MgCu₂SiSe₄ [I-42m], conduction-band electrons | r2SCAN with spin–orbit coupling | S (900 K, doping 1e+18 cm⁻³) -424 uV/K | S (900 K, doping 1e+19 cm⁻³) -236 uV/K | S (900 K, doping 1e+20 cm⁻³) -114 uV/K
Fe₂Sr₃O₅ [Immm] | r2SCAN+U and HSE06 | frequency of the highest polar LO mode 651 cm-1
MnLa₄Si₃O₁₃ [P6₃] | r2SCAN+U | La RMS displacement per axis at 0 K 0.033 Å | Mn RMS displacement per axis at 0 K 0.046 Å | Si RMS displacement per axis at 0 K 0.041 Å | O RMS displacement per axis at 0 K 0.059 Å
Zn₂AgF₅ [Cmcm] | r2SCAN | average second-order on-site IFC of Ag atoms 60 N/m | average second-order on-site IFC of Zn atoms 171 N/m | average second-order on-site IFC of F atoms 99 N/m
chalcopyrite zinc silicon nitride | r2SCAN | u_rms,∥c(Zn, 298 K) 0.071 Å | root-mean-square displacement of zinc perpendicular to the c axis at 298 K 0.064 Å | u_rms,∥c(Si, 298 K) 0.052 Å | root-mean-square displacement of silicon perpendicular to the c axis at 298 K 0.051 Å | u_rms,∥c(N, 298 K) 0.060 Å | root-mean-square displacement of nitrogen perpendicular to the c axis at 298 K 0.059 Å
PdSrTeO₆ [P312] | r2SCAN | Δa/a0 in percent at a ΔV/V0 of 1% 0.18 | percent expansion of the c axis for 1% volume expansion 0.64
W3MoSe2S6 [P-6m2] | r2SCAN and r2SCAN+rVV10 (remark: signs depend on the cell's orientation) | Pockels tensor component r22 (electronic part) -0.19 pm/V
ZnCa₃O₄ [P4/mmm], hole transport | r2SCAN with spin–orbit coupling | maximum S²σ/τ at 300 K 41 ×10¹⁰ W/(m K² s) | maximum S²σ/τ at 600 K 67 ×10¹⁰ W/(m K² s) | maximum S²σ/τ at 900 K 77 ×10¹⁰ W/(m K² s)
NdKSiS₄ [P2₁] | HSE06 | ion-clamped dielectric constant 4.27 | optical index n 2.07 | birefringence 0.241 | reflectance R (hν < Eg) 0.121 | αe 21.8 Å³ per formula unit
BeHgS₂ [I-42d], hole transport | HSE06 with spin–orbit coupling | S (900 K, doping 1e+18 cm⁻³) 755 uV/K | S (900 K, doping 1e+19 cm⁻³) 557 uV/K | S (900 K, doping 1e+20 cm⁻³) 362 uV/K | S (900 K, doping 1e+21 cm⁻³) 180 uV/K
ZnBiCsTe₃ [Cmcm] | r2SCAN+rVV10 (remark: without LO-TO splitting) | maximum zone-center phonon frequency (no LO-TO splitting) 185 cm-1
Ba2TiOF6 [Cc], electrons | r2SCAN with spin–orbit coupling (remark: The electrons are so heavy that they may hop rather than move in bands, which the calculation assumes) | maximum S²σ/τ at 300 K 4.6 ×10¹⁰ W/(m K² s) | maximum S²σ/τ at 600 K 12 ×10¹⁰ W/(m K² s) | maximum S²σ/τ at 900 K 19 ×10¹⁰ W/(m K² s)
TlCrP2O7 [P21/c] | r2SCAN+U (remark: without LO-TO splitting) | maximum zone-center phonon frequency (no LO-TO splitting) 1257 cm-1
CuAgLa₂O₂Te₂ [P-4m2] | r2SCAN (remark: signs depend on the cell's orientation) | ionic contribution to the Pockels coefficient r13 1.55 pm/V | ionic contribution to the Pockels coefficient r51 -1.05 pm/V
YBr₃ (yttrium bromide) [R-3], 300 K | r2SCAN+rVV10 | lattice thermal conductivity κL in the a direction 1.1 W m⁻¹ K⁻¹ | b-axis lattice thermal conductivity 1.1 W m⁻¹ K⁻¹ | lattice thermal conductivity along the c axis 0.42 W m⁻¹ K⁻¹
LiSO₃F (lithium fluorosulfonate) [C2/m], conduction-band electrons | r2SCAN with spin–orbit coupling | S (900 K, doping 1e+18 cm⁻³) -581 uV/K | S (900 K, doping 1e+19 cm⁻³) -384 uV/K | S (900 K, doping 1e+20 cm⁻³) -195 uV/K | S (900 K, doping 1e+21 cm⁻³) -62 uV/K